Simulation summary

rev-vdW-DF2 predicts that W2SeTe3 in P3m1 has a volume of 24.2 Å³ per atom.

PW91 gives calcium cadmium oxide (CaCdO2) in P4/mmm, tetragonal a volume of 15.0 Å³ per atom.